DFT results

VCo3 (I4/mmm) was studied in MACE-MPA-0 (machine-learned potential), where its min. optical phonon freq. at Γ (imag. as negative) equals 158.2 1/cm.